Simulation summary

crystal  theory  remark  minimum adatom–C distance in the ground-state adsorption geometry [Å]  Δz from the clean surface's topmost atom, at the most stable binding site [Å]  q_Bader at the most stable adsorption site [e]  size of the adatom's Hirshfeld spin moment at its lowest-energy binding site [μB]
a single Re adatom on bare TaC(100)  r2SCAN+rVV10  functionals disagree on its spin  1.87  1.71  -0.28  1.53